Si<sub>0.5</sub>Ge<sub>0.5</sub>(100) surface with each dimer's Si bearing OH and its Ge bearing H, on alternate sides of the dimer row, reaction Ge-H* + MoO2Cl2 → Ge-MoO2Cl* + HCl, 1.22 nm² cell by HSE06-D3(BJ)//r2SCAN+rVV10 (remark: not checked against measurements; one random arrangement of the alloy; other bonds change too) => reaction energy (from the separated reactants to the adsorbed products) -0.49 eV, reaction energy (from the separated reactants to the separated products) 0.07 eV, desorption energy of the gaseous product 0.56 eV
bare amorphous HfO2, reaction Mo(PhEt)2 → Mo(PhEt)* + PhEt (Mo(PhEt)2 = bis(ethylbenzene)molybdenum), 1.19 nm² cell by rev-vdW-DF2//r2SCAN+rVV10 (remark: not checked against measurements; one patch of a glass that a learned potential made) => reaction energy (from the separated reactants to the separated products) -0.59 eV
disordered RuO2 layer on Ru(0001), with 3.8 OH per nm² (a model of ruthenium's native oxide), reaction Ru(tmm)(CO)3 → Ru(tmm)(CO)2* + CO (Ru(tmm)(CO)3 = tricarbonyl(trimethylenemethane)ruthenium) at a full inhibitor layer of acetylacetone (enol) (bound by Hacac + OH* → C5H7O2* + H2O; 2.5 per nm²), less one molecule per cell,, 1.57 nm² cell by optB88-vdW//r2SCAN+rVV10 (remark: not checked against measurements; its electronic state is in doubt; one patch of a glass that a learned potential made; other bonds change too) => reaction energy (from the separated reactants to the separated products) 0.17 eV
dried a-SiO<sub>2</sub> with strained, exposed Si sites and 1.4 free OH/nm², reaction O-H* + Hf(MeCp)2Me(OMe) → O-Hf(MeCp)2(OMe)* + CH4 (Hf(MeCp)2Me(OMe) = methoxo(methyl)bis(methylcyclopentadienyl)hafnium), 1.45 nm² cell by ωB97M-V//r2SCAN+rVV10 (remark: not checked against measurements; one patch of a glass that a learned potential made; the slab has a lower form) => reaction energy (from the separated reactants to the adsorbed products) -2.72 eV, reaction energy (from the separated reactants to the separated products) -2.56 eV, reaction energy (from the separated reactants to the separated products, with the surface annealed) -2.76 eV, desorption energy of the gaseous product 0.16 eV